DFT results

Crystal, Space group, Theory, Result
Mo4TaTi, Cmmm, r2SCAN, states at the Fermi level per eV per atom of its element (Ti 3d) 0.62; states at the Fermi level per eV per atom of its element (Ta 5d) 0.42; states at the Fermi level per eV per atom of its element (Mo 4d) 0.37
Sr3ScSn6, R-3c, r2SCAN, field gradient Vzz (Sr) 1.20 ×10²¹ V/m²; field gradient's asymmetry (Sr) 0.99; quadrupole coupling size (Sr) 8.84 MHz; highest NQR line (Sr) 1.35 MHz; field gradient Vzz (Sc) -0.22 ×10²¹ V/m²; field gradient's asymmetry (Sc) 0.00
Au2DySi2, I4/mmm, r2SCAN, plasma frequency 5.00 eV; rms Fermi velocity 8.43 ×10⁵ m/s; resistivity times mean free path 17.4 ×10⁻¹⁶ Ω m²; lowest plasma frequency 4.83 eV; highest plasma frequency 5.09 eV; resistivity times mean free path along best axis 16.1 ×10⁻¹⁶ Ω m²
C13H11CuN3O5S, P1, r2SCAN+rVV10 shifted to the HSE06 gap, onset of direct absorption at 1 per μm 3.86 eV; calculated onset above band gap 0.34 eV; onset of direct absorption at 10 per μm 4.36 eV; direct absorption at 589 nm 0.00 per μm; efficiency of an ideal solar cell 0.5 μm thick by direct absorption 0.3 %